Simulation summary

With r²SCAN, we obtain for iron distannide (FeSn2) [#140] a CIELAB lightness L* of 84, a CIELAB red-green coordinate a* of 1, a b* coordinate in CIELAB colour space of -3 and a CIELAB chroma of 3. With r²SCAN, we obtain for Pd4Cu7Au [P-3m1] a CIELAB lightness L* of 83, a CIELAB red-green coordinate a* of 1, a b* coordinate in CIELAB colour space of 7 and a CIELAB chroma of 7. With r²SCAN, we obtain for Ag6 Al1 Ga2 [#2] a CIELAB lightness L* of 89, a CIELAB red-green coordinate a* of 0.00, a b* coordinate in CIELAB colour space of 1 and a CIELAB chroma of 1. With r²SCAN, we obtain for Ti4TaN4 [I4/m] a CIELAB lightness L* of 85, a CIELAB red-green coordinate a* of 0.00, a b* coordinate in CIELAB colour space of 6 and a CIELAB chroma of 6. Calculations on Ga3 In1 Sr1 [#63] with r²SCAN yield a CIELAB lightness L* of 82, a CIELAB red-green coordinate a* of -1, a b* coordinate in CIELAB colour space of 3 and a CIELAB chroma of 3. With r²SCAN, we obtain for Ba3Zn11 [Immm] a CIELAB lightness L* of 82, a CIELAB red-green coordinate a* of 1, a b* coordinate in CIELAB colour space of 0.00 and a CIELAB chroma of 1. Calculations on YCu6Au6 [Immm] with r²SCAN yield a CIELAB lightness L* of 82, a CIELAB red-green coordinate a* of 4, a b* coordinate in CIELAB colour space of 6 and a CIELAB chroma of 8. Calculations on LaCuAl [P21/c] with r²SCAN yield a CIELAB lightness L* of 79, a CIELAB red-green coordinate a* of 0.00, a b* coordinate in CIELAB colour space of 0.00 and a CIELAB chroma of 0.00. With r²SCAN, we obtain for Ce2Ir3Cu [R-3m] a CIELAB lightness L* of 82, a CIELAB red-green coordinate a* of -2, a b* coordinate in CIELAB colour space of 0.00 and a CIELAB chroma of 2. With r²SCAN, we obtain for ScCo3B2 [P6/mmm] a CIELAB lightness L* of 77, a CIELAB red-green coordinate a* of 2, a b* coordinate in CIELAB colour space of 6 and a CIELAB chroma of 6. With r²SCAN, we obtain for Ge1 Pd2 Si1 Sr1 [#107] a CIELAB lightness L* of 78, a CIELAB red-green coordinate a* of 2, a b* coordinate in CIELAB colour space of 22 and a CIELAB chroma of 22. Calculations on Mg2IrSn2 [C2/m] with r²SCAN yield a CIELAB lightness L* of 75, a CIELAB red-green coordinate a* of 2, a b* coordinate in CIELAB colour space of 0.00 and a CIELAB chroma of 2. Calculations on Ga3 Nb12 Pt1 [#47] with r²SCAN yield a CIELAB lightness L* of 83, a CIELAB red-green coordinate a* of 0.00, a b* coordinate in CIELAB colour space of 5 and a CIELAB chroma of 5. With r²SCAN, we obtain for Ag2 Ca1 Mg2 Sn2 [#166] a CIELAB lightness L* of 75, a CIELAB red-green coordinate a* of 4, a b* coordinate in CIELAB colour space of -4 and a CIELAB chroma of 6. Calculations on Ga4 Mg8 Sr1 [#139] with r²SCAN yield a CIELAB lightness L* of 89, a CIELAB red-green coordinate a* of 1, a b* coordinate in CIELAB colour space of 0.00 and a CIELAB chroma of 1. With r²SCAN, we obtain for Hf6 P1 Sn2 [#189] a CIELAB lightness L* of 80, a CIELAB red-green coordinate a* of -6, a b* coordinate in CIELAB colour space of 10 and a CIELAB chroma of 12.